Computed values

MgNiIn (Pnma) | PBEsol | lowest optical-branch frequency at the BZ center (negative for an imaginary mode) 36.86 cm^-1
In2Ga4As3Sb3 (P31m) | PBEsol | lowest optical-branch frequency at the BZ center (negative for an imaginary mode) 39.54 cm^-1
TaRuGe (tantalum ruthenium germanide) (P6̄m2) | PET-OMAD-S (machine-learned potential) | lowest optical-branch frequency at the BZ center (negative for an imaginary mode) 96.46 cm^-1
Fe-Ni compound Fe₃Ni₄ (Immm) | PET-OMat-S (machine-learned potential) | lowest optical-branch frequency at the BZ center (negative for an imaginary mode) 81.06 cm^-1
IrZn₂Ge (iridium zinc germanide) (P6₃/mmc) | MACE-MPA-0 (machine-learned potential) | lowest optical-branch frequency at the BZ center (negative for an imaginary mode) 57.93 cm^-1
Mg-Co compound Mg₄Co (C2/c) | EAM (force field) (remark: doubtful: it relaxed to a cell whose proportions differ from the given one's by over 8%) | lowest optical-branch frequency at the BZ center (negative for an imaginary mode) 31.91 cm^-1
CdHg₃Se₂Te₂ (R3m) | Stillinger-Weber (force field) | lowest optical-branch frequency at the BZ center (negative for an imaginary mode) 29.38 cm^-1
Hf6VAs2 (P-62m) | PBEsol | lowest optical-branch frequency at the BZ center (negative for an imaginary mode) 87.53 cm^-1
Mg-Zn-Al compound Mg₇Zn₂Al₂ (C2/m) | PBEsol | lowest optical-branch frequency at the BZ center (negative for an imaginary mode) 68.50 cm^-1
Pt-Cu compound Pt₃Cu₂ (P3̄m1) | MEAM (force field) | lowest optical-branch frequency at the BZ center (negative for an imaginary mode) 40.79 cm^-1
Ag-Cu-Sn compound AgCuSn (F4̄3m) | PBEsol | lowest optical-branch frequency at the BZ center (negative for an imaginary mode) 121.5 cm^-1
Ta3VN4 (P-6m2) | PBEsol | lowest optical-branch frequency at the BZ center (negative for an imaginary mode) 106.5 cm^-1
Ru-Pt-Zn-Al compound RuPtZnAl (F4̄3m) | PBEsol | lowest optical-branch frequency at the BZ center (negative for an imaginary mode) 170.7 cm^-1
Sr-In-Bi compound Sr₂In₃Bi₂ (C2/m) | PBEsol | lowest optical-branch frequency at the BZ center (negative for an imaginary mode) 30.99 cm^-1
Au-Cu-Ga compound Au₆Cu₃Ga₂ (P1̄) | r2SCAN | lowest optical-branch frequency at the BZ center (negative for an imaginary mode) 10.36 cm^-1
Ru-Rh-Ni compound Ru₄Rh₃Ni (P6̄m2) | MACE-MPA-0 (machine-learned potential) | lowest optical-branch frequency at the BZ center (negative for an imaginary mode) 57.12 cm^-1
Ba-Ca-Ag compound Ba₄CaAg (P4/mmm) | PBEsol | lowest optical-branch frequency at the BZ center (negative for an imaginary mode) 27.51 cm^-1
HgZn₄S₂Te₃ (Cm) | PBEsol | lowest optical-branch frequency at the BZ center (negative for an imaginary mode) 25.21 cm^-1
Hf-Ir-Sn compound HfIrSn (F4̄3m) | PBEsol | lowest optical-branch frequency at the BZ center (negative for an imaginary mode) 141.4 cm^-1
YMnSiN (P4/nmm) | PBEsol | lowest optical-branch frequency at the BZ center (negative for an imaginary mode) 122.8 cm^-1
Mg3MoN3 (Cmcm) | PBEsol | lowest optical-branch frequency at the BZ center (negative for an imaginary mode) 124.0 cm^-1
NaCd2InS4 (I-42m) | PET-OMAD-S (machine-learned potential) | lowest optical-branch frequency at the BZ center (negative for an imaginary mode) 61.26 cm^-1
Sc₂SnO₂ (scandium tin oxide) (I4/mmm) | r2SCAN | lowest optical-branch frequency at the BZ center (negative for an imaginary mode) 59.22 cm^-1
Mn-Ru-Ni-Ga compound MnRuNiGa (F4̄3m) | PBEsol | lowest optical-branch frequency at the BZ center (negative for an imaginary mode) 196.9 cm^-1
Sc-Zr compound ScZr₇ (Immm) | PET-OMAD-S (machine-learned potential) | lowest optical-branch frequency at the BZ center (negative for an imaginary mode) 44.69 cm^-1
TiTaAlN (P-6m2) | PBEsol | lowest optical-branch frequency at the BZ center (negative for an imaginary mode) 71.61 cm^-1
Al3As2Sb (P63mc) | MACE-MPA-0+D3(BJ) (machine-learned potential) | lowest optical-branch frequency at the BZ center (negative for an imaginary mode) 37.27 cm^-1
Hf-Pd-Ga compound HfPdGa₂ (Pnma) | PBEsol | lowest optical-branch frequency at the BZ center (negative for an imaginary mode) 67.42 cm^-1
Ga4AlAs5 (Cm) | PBEsol | lowest optical-branch frequency at the BZ center (negative for an imaginary mode) 66.64 cm^-1
ZnBi2O6 (P-31m) | PBEsol | lowest optical-branch frequency at the BZ center (negative for an imaginary mode) 38.20 cm^-1
Ca-Cu-In compound CaCuIn (P6̄2m) | PET-OMat-S (machine-learned potential) | lowest optical-branch frequency at the BZ center (negative for an imaginary mode) 70.43 cm^-1
Y-Au-Al compound YAu₂Al₂ (I4/mmm) | MACE-MPA-0 (machine-learned potential) | lowest optical-branch frequency at the BZ center (negative for an imaginary mode) 60.52 cm^-1